| Crystal | Space group | Functional | B<sub>0</sub> [GPa] |
|---|---|---|---|
| IO<sub>6</sub>ScSn | P312 | HISS | 100 |